## m-zirconia, Pb_Zr center, charge -1, spin 1/2, about C1 symmetry, nucleus: O with 3 Zr at 2.13 to 2.23 Å and 1 Pb at 2.38 Å, 2.38 Å from the atom with the most spin
PBEsol on HSE06 geometries results
remark: this charge is never the stable one
¹⁷O hyperfine coupling (Axx + Ayy + Azz)/3: -24.2 MHz
anisotropic part b of the ¹⁷O hyperfine interaction (A∥ = a_iso + 2b): -9.58 MHz
e²qQ/h for ¹⁷O: -1.06 MHz
Voronoi spin population of the atom: 0.069 electrons

## an O vacancy with Mg in place of Hf beside it near the interface of monoclinic HfO2(001) on amorphous SiO2, 0.2 Å into the monoclinic HfO2 from interface 1
TASK results
remark: one site in one model; the defect moves or rebonds away from this site; a nearby site is lower; a lower state of another sort isn't counted; involves a charge at which the stack's own anions bond to each other; the same calculation in HSE06 missed its lab check
(+2/0) charge transition level above the VBM of monoclinic HfO2: 1.53 eV

## zinc-blende SiGe [F-43m], Au_Si center, an ordered alloy, charge +1, spin 1, about C1 symmetry, nucleus: Si with 4 Ge at 2.38 to 2.42 Å, 3.98 Å from the atom with the most spin
HSE06 results
remark: the ground state is unsure; the isotropic part lacks core polarization
²⁹Si A-tensor principal component of least magnitude: -2.89 MHz
²⁹Si principal hyperfine coupling constant (intermediate in magnitude): -3.46 MHz
²⁹Si HF tensor principal value Aii (largest in magnitude): -8.72 MHz

## a-SiO2 at a surface coverage of 4.1 OH/nm², reaction (O)2GaMe* + H2O → (O)2Ga(OH)* + CH4 (co-reactant's ligand exchange; following O-H* + GaMe3 → O-GaMe2* + CH4 and then O-H* + O-GaMe2* → (O)2GaMe* + CH4; the grafted Ga is bonded to two O of the surface), computational cell spanning 1.45 nm^2
HSE06-D3(BJ)//r²SCAN+rVV10 results
remark: one patch of a glass that a learned potential made
computed thin-slab band gap with surface states for the starting surface: 6.94 eV
highest occupied orbital energy E_HOMO of the unreacted slab (vacuum level at zero): -8.50 eV
energy of the slab's lowest unoccupied state relative to the vacuum level before reaction: -1.56 eV
computed gap between the highest occupied and lowest unoccupied levels of the thin slab at the transition state (surface states included): 6.86 eV
computed energy gap of the reacted thin slab including surface states once any gaseous product has left: 7.06 eV
E_HOMO − E_vac of the slab after the reaction step with any gaseous product removed: -8.99 eV

## H adatom on Al/Ir-terminated IrAl(110) with 15.6 Al per nm² preadsorbed, periodic surface cell of 1.02 square nanometres
rev-vdW-DF2 results
minimum adsorbate–surface H–Al distance: 1.68 angstrom

## uncovered (111) face of palladium, O atom (bonded to Mo, and to Pd of the surface) of intact adsorbed MoO2Cl2, coverage 0.95 × 10¹⁴ cm⁻²
RPBE ΔSCF on r²SCAN+rVV10 geometries results
remark: not checked against measurements; at best metastable, as a reacted form is lower
ΔBE(O 1s) vs. O bonded to Mo in MoO2Cl2(g) (adsorbate-free surface work function Φ added): -3.34 eV

## reaction H2* → 2 H* on Al-terminated γ-TiAl(110) precovered with 4.4 N(CH3)2 per nm², periodic surface cell of 1.37 square nanometres
r²SCAN+rVV10//rev-vdW-DF2 results
remark: the same calculation in rev-vdW-DF2 missed its lab check on clean surfaces' barriers; the saddle is mainly another motion than the bond's breaking; the slab's lower magnetic state isn't used; it binds differently on the clean surface
ΔEa,app (covered − clean), with gas-phase reference states: -0.32 eV

## Mg/Zr co-substituted wurtzite AlN with cation-site fractions of 16.7% Mg and 16.7% Zr, (0001) film, biaxial strain ε = 0%, one Al32Mg8Zr8N48 quasirandom cell, lowest-lying unconstrained +P to −P path found, 48 f.u.
r2SCAN results
remark: not checked against measurements
barrier height for polarization switching: 58.7 meV per formula unit